{"compound": "Ru thermal ALD on Ru(0001) with Ru(acac)2(CO)₂ as precursor and Al(CH₃)₃ as co-reactant", "system": "doses: 10 Pa for 2 s then 100 Pa for 10 s, with 5 s purges, acac: acetylacetonate", "method": "a mean-field microkinetic model on rev-vdW-DF2 (worse than guessing on published processes)", "remark": "this model missed its lab check; the model has no sink for the precursor's carbon, so any that stays limits growth; the cycles deposit an excess of the co-reactant's metal, with solid C favoured; the co-reactant alone keeps depositing its own metal", "net growth per cycle of ruthenium at a deposition temperature of 400 °C [atoms/nm²]": 0.00}